## Bi6HfO8(PO4)2 (C2), holes
HSE06 + SOC results
Seebeck coefficient at 600 K (doping 1e+18 per cm³): 760 μV/K
Seebeck coefficient at 600 K (doping 1e+19 per cm³): 561 μV/K
Seebeck coefficient at 600 K (doping 1e+20 per cm³): 363 μV/K
Seebeck coefficient at 600 K (doping 1e+21 per cm³): 169 μV/K

## Al2VCl8 (C2/c)
r²SCAN+U+rVV10 and HSE06 results
static dielectric constant: 3.8

## hexagonal YPdAl (P-62m)
r²SCAN results
superconducting temperature at other mu star (0.10): 1.8 K
superconducting temperature at other mu star (0.16): 0.53 K

## monoclinic RuP4
r²SCAN results
mean on site force constant (Ru): 285 N/m
mean on site force constant (P): 259 N/m

## Y2Au2In (P4/mbm)
r²SCAN results
plasma energy (a): 3.0 eV
plasma energy (c): 5.5 eV

## Bi2GeTe4 (R-3m)
r²SCAN+rVV10 results
rms displacement along one axis at 298 K (Bi): 0.120 Å
rms displacement along one axis at 298 K (Ge): 0.144 Å
rms displacement along one axis at 298 K (Te): 0.104 Å

## Ba2SrS3 (P-3m1)
r²SCAN+rVV10 results
remark: without LO-TO splitting
highest zone-center phonon: 252 cm-1

## MgZnSi2As4 (I-4), at T = 600 K
r²SCAN results
lattice thermal conductivity (a): 7.3 W/(m K)
lattice thermal conductivity (b): 7.3 W/(m K)
lattice thermal conductivity (c): 7.3 W/(m K)

## CuScTe2 (R3m)
r²SCAN+rVV10 results
mean on site force constant (Cu): 72 N/m
mean on site force constant (Sc): 96 N/m
mean on site force constant (Te): 109 N/m

## Sr5Se4S (I4/mmm), at 600 K
r²SCAN+rVV10 results
lattice thermal conductivity: 4.7 W/(m K)
isotopically pure lattice thermal conductivity: 4.8 W/(m K)
lattice thermal conductivity in 100 nm grains: 3.5 W/(m K)
lattice thermal diffusivity: 3.4 mm²/s
isochoric heat capacity: 1.38 MJ/(m³ K)
heat capacity weighted anharmonic linewidth percent of frequency: 2.4

## KGdS2 (R-3m)
r²SCAN+rVV10 results
energy above hull: 0.0 meV/atom
cohesive energy: 5.00 eV/atom
density: 4.15 g/cm³

## BaZr(BO3)2 (R-3c), holes
r²SCAN + SOC results
Seebeck coefficient at 600 K (doping 1e+18 per cm³): 733 μV/K
Seebeck coefficient at 600 K (doping 1e+19 per cm³): 535 μV/K
Seebeck coefficient at 600 K (doping 1e+20 per cm³): 338 μV/K
Seebeck coefficient at 600 K (doping 1e+21 per cm³): 151 μV/K